DFT results

Calculations on an AuCu3-type YIn3(111) slab (5.3 Å film) with rVV10 yield an electron work function of 3.7 eV. With GGA-PBEsol, we obtain for the (010) surface of Cd4SSe3 (space group Cm) (10.6 Å film) an electron affinity of 4.4 eV. Calculations on a rhombohedral perovskite LaAlO3(11-20) slab (8.0 Å film) with SevenNet-0 (machine-learned potential) yield a γ_surf of 1.2 J/m2. With GGA-PBEsol, we obtain for a fcc Rh(111) slab (11.1 Å film) (remark: doubtful: it includes the strain energy of another functional's geometry) a γ_surf of 2.4 J/m2. Calculations on Pt4AlTlP3I3 (space group P3m1, No. 156) with PET-OMAD-S (machine-learned potential) yield an E_f of -0.3 eV/atom. With r²SCAN, we obtain for the (100) surface of In2AlP2Sb (space group I4mm) (5.6 Å film) (remark: doubtful) an electronic DOS in a window of about ±0.2 eV centered on the Fermi energy of 0.426 states/eV per atom. Calculations on a neutral Ga-on-As antisite in GaAs (space group I-4m2) (under -2% of biaxial strain in the (001) plane, 32-atom cell, As-rich) with GGA-PBE (remark: doubtful) yield a formation energy E_f of 2.7 eV. With GGA-PBE, we obtain for a CrB-type NiB(001) slab (7.5 Å film) an average nearest-neighbor distance of 1.934 Å, a film thickness (nucleus to nucleus) of 5.835 Å and a minimum interatomic distance of 1.777 Å. Calculations on a sheet of GeYSbTe4 with GGA-PBE yield a lattice constant a of 4.317 Å and a thickness between the outermost atoms of 10.77 Å. With GGA-PBEsol, we obtain for Cs4NaLiGa2Cl12 (space group R3m, No. 160) a reciprocal of the direction-averaged inverse hole effective mass of 1.765 m0 and an enthalpy of mixing ΔH_mix from the R-3m end members Cs2LiGaCl6 and Cs2NaGaCl6 of 0.214 meV per atom. Calculations on a PbBi(110) slab (space group P4/mmm, No. 123) (7.3 Å film) with GGA-PBE yield an electronic DOS in a window of about ±0.2 eV centered on the Fermi energy of 0.571 states/eV per atom. Calculations on Bi4S3Te3 (space group C2/m, No. 12) with PET-OMAD-S+D3(BJ) (machine-learned potential) yield a polycrystalline shear modulus in the Voigt-Reuss-Hill approximation of 22.75 GPa, a polycrystalline Young's modulus (Hill) of 57.79 GPa and a Poisson's ratio ν_H in the Hill approximation of 0.270.